DFT results

bare Ta(110), Ru atom (in C5H5Ru; bonded to 5 C, and to 4 Ta of the surface) of the adsorbed product of the step RuCp2 → Ru(C5H5)* + C5H5*, coverage 0.81 per nm² / PBEsol ΔSCF on r2SCAN+rVV10 geometries (remark: not checked against measurements; the product may have lower forms; less sure for a transition metal in a compound) / core-level Ru 3d5/2 binding-energy shift (relative to Ru bonded to 10 C in gaseous RuCp2, after adding the adsorbate-free surface's work function) -1.36 eV
clean (101̄0)-oriented GaN surface, Ru atom (in O4Ru; bonded to 4 O, and to N of the surface) of reacted RuO4 (split into O3Ru (on Ga and N) and O (on Ga)), areal coverage of 1.01 per square nanometer / r2SCAN ΔSCF on r2SCAN+rVV10 geometries (remark: not checked against measurements; other products may be lower; less sure, as electrons probably drifted into a level that the hole pulls down; less sure for a transition metal in a compound) / E_B(Ru 3d5/2) − E_B(Ru 3d5/2 of Ru bonded to 4 O in gas-phase RuO₄) -6.56 eV / Ru 3d5/2 BE shift due to final-state effects, referenced to Ru with 4 bonded O neighbors in RuO₄ vapor -3.44 eV
clean (110)-oriented RuAl surface, surface Ru atom (bonded to 6 Al and 4 Ru, and to 3 C of the adsorbate; 0.4 Å above the adsorbate-free surface's top heavy atom) beside intact adsorbed (2,4-dimethylpentadienyl)(ethylcyclopentadienyl)ruthenium, areal coverage of 1.00 per square nanometer / r2SCAN ΔSCF on r2SCAN+rVV10 geometries (remark: its lab check passed, but had no case like this; partly dissociated, with a bond stretched by over 18%) / Ru 3d5/2 CLS relative to the substrate component 0.77 eV / Ru 3d5/2 CLS in the initial-state approximation, relative to the substrate peak 0.70 eV / final-state contribution to the Ru 3d5/2 core-level shift relative to the substrate peak 0.07 eV
surface-hydroxylated (0001) α-Al₂O₃ (areal density of bridging OH = 15.3 nm⁻²), Ru atom (in C5H5Ru; bonded to 5 C, and to 3 O of the surface) of the adsorbed product of the step O-H* + RuCp2 → O-Ru(C5H5)* + CpH, areal coverage of 0.73 per square nanometer / HSE06 ΔSCF on r2SCAN+rVV10 geometries (remark: not checked against measurements; the product may have lower forms; less sure for a transition metal in a compound) / core-level Ru 3d5/2 binding-energy shift (relative to Ru bonded to 10 C in gaseous RuCp2) -0.78 eV